Simulation summary

Compound, Space group, Functional, Remark, Result
SiSn, "Cm, monoclinic", DFT (LDA), -, lowest optical phonon at the zone centre (negative if imaginary) 52.78 cm⁻¹
Co3In2Ge, "Cmmm, orthorhombic", PET-OMat-S (machine-learned potential), without LO-TO splitting, highest zone-center phonon 268 cm-1
Zn5SeTe4, "I-4m2, tetragonal", DFT-PBEsol, doubtful, static dielectric constant 11
Mn4Ni4BiSb3, "P-43m, cubic", hybrid DFT (HSE06), doubtful, spin polarisation near the Fermi level 34.89 %